First-principles data

WC predicts that substitutional Au on the In site (Au_{In}) in damiaoite (PtIn₂) (substituted fraction x = 1/16) has a D(E) averaged from about 0.4 eV below to about 0.4 eV above EF of 0.394 states/eV per atom.

rev-vdW-DF2 gives hexagonal HfTe (P6̄m2) a D(E) averaged from about 0.4 eV below to about 0.4 eV above EF of 0.201 states/eV per atom.

MS-B86bl predicts that full-Heusler DyPd₂Pb has a D(E) averaged from about 0.4 eV below to about 0.4 eV above EF of 1.409 states/eV per atom, an electron spin polarization in an energy window around EF of -66.71 % and a maximum local spin moment of 4.619 μ_B.

vdW-DF-cx predicts that a neutral Ge-on-Sn antisite (Ge_{Sn}) (next to 1 Ge and 3 Sn) in trigonal Sn₃Ge₇Si₂ (P3m1) (36-atom host supercell) (remark: doubtful) has a D(E) averaged from about 0.4 eV below to about 0.4 eV above EF of 0.133 states/eV per atom.